First-principles data

Task: estimate the r²SCAN result for NaScSi2O6 in C2/c.
Answer: elastic stiffness constant C46 0.9 GPa